Calculated properties

Compound, Space group, Method, Remark, Bulk elastic modulus [GPa]
Mg2ZnHgSSe3, "Pm, No. 6", PBEsol, -, 55
Na5H4F, C2/m, PBEsol, -, 28
TiCu5, "F-43m, No. 216", EAM (force field), -, 107
TiNi5, "F-43m, No. 216", EAM (force field), -, 134
NbMoCr3C2, "Cm, No. 8", r2SCAN, -, 300
Hf2ZrVN4, "R3m, No. 160", PET-MAD-S 1.6 (machine-learned potential), -, 233
Ta5VSi2, P-4m2, r2SCAN, -, 205
Al2InGa5As7Sb, "Pm, No. 6", MACE-MPA-0+D3(BJ) (machine-learned potential), -, 68
Pt4NiAl2Co3, Amm2, PBEsol, -, 222
K2Cd2SSe2, C2/m, SevenNet-l3i5 (machine-learned potential), -, 18
In3Ga2As2Sb3, "I-4m2, No. 119", SevenNet-0 (machine-learned potential), -, 40
Sr2MgRhO6, "I4/m, No. 87", PBEsol, not the ground state; doubtful, 133